DFT results

Task: estimate the RS-DDH result for vanadium on the chromium site in disilver dichromate (space group C2/m) (1/6 substitution) (remark: doubtful).
Answer: net spin magnetisation per cell 0.250 Bohr magnetons and highest spin magnetic moment among all atomic sites 0.125 Bohr magnetons

Task: estimate the PET-OMat-S (machine-learned potential) result for Ni<sub>4</sub>Co<sub>8</sub>Pd<sub>3</sub>Pt (space group P3m1).
Answer: bulk modulus B<sub>0</sub> 190 GPa

Q: What does r2SCAN+D3(BJ)-ATM+SOC give for nitrogen on the boron site in yttrium hexaboride (space group Pm-3m) (1/48 substitution) (remark: doubtful: it includes the strain energy of another functional's geometry)?
A: The energy of substitution is 2.67 eV.

Q: What does r2SCAN give for Si substituting for As in Sc4AsTe3 (space group Cmmm) (1 in 4)?
A: The electronic DOS in a window of about ±0.4 eV centered on the Fermi energy is 0.546 states/eV per atom.